{"formula": "Sr3Ga3N5", "sg": "C2/c", "case": "(100) facet", "xc": "DFT (r2SCAN)", "surface energy σ [J/m2]": 0.75}
{"formula": "Mn4RuAl5", "sg": "Pmmm", "case": "(013) surface", "xc": "DFT (r2SCAN)", "surface energy σ [J/m2]": 1.81}